Calculated properties

- Al4NAs2Sb [#160]: r²SCAN ΔEf -0.4 eV per atom
- Sn5C4O [#71]: HSE06 ΔEf 0.9 eV per atom
- YAgPb [#194]: r²SCAN ΔEf -0.5 eV per atom
- Ti3Pt4 [#139]: HSE06 ΔEf -1.0 eV per atom
- C6H5IN2 [#2]: HSE06+D3(BJ) ΔEf 0.0 eV per atom
- GeSb [#53]: r²SCAN ΔEf 0.3 eV per atom
- C15 TaCo2 [#227]: WC (remark: doubtful: it includes the strain energy of another functional's geometry) ΔEf -0.2 eV per atom
- Pt5Ni [#123], ferromagnetic order: r²SCAN (remark: doubtful) ΔEf -0.1 eV per atom
- CdHg4Se3Te2 [#8]: LDA (remark: doubtful: it includes the strain energy of another functional's geometry) ΔEf -0.2 eV per atom
- ZrTiAs2Se2 [#15]: PET-OMAD-S (machine-learned potential) ΔEf -1.0 eV per atom
- Pd5AgSe [P4/mmm]: PBEsol ΔEf -0.1 eV per atom
- C10H6Cl2CuI4N2 [#2]: vdW-DF-C09 (remark: doubtful: it includes the strain energy of another functional's geometry) ΔEf 0.0 eV per atom
- SbAsTe3 [#11]: PET-OMat-S (machine-learned potential) ΔEf 0.0 eV per atom
- BaCuSi [#194]: r²SCAN ΔEf -0.3 eV per atom
- PbSnSTe [#119]: LDA (remark: doubtful: it includes the strain energy of another functional's geometry) ΔEf -0.4 eV per atom
- NbWGaC [#6]: PBEsol ΔEf -0.3 eV per atom